crystal, symmetry, functional, volume [Å³/atom]
Zn₂Cu₇La₃, R3̄m, r2SCAN meta-GGA, 17.4